Simulation summary

Task: estimate the r2SCAN+rVV10 result for BaBi2F12 (space group P-1, No. 2).
Answer: K0 29 GPa

Task: estimate the r2SCAN result for CuAuTeSe3 (space group P21/m).
Answer: C11 29.9 GPa, C12 26.3 GPa, C13 22.7 GPa, C22 80.7 GPa, C23 16.9 GPa and C33 122 GPa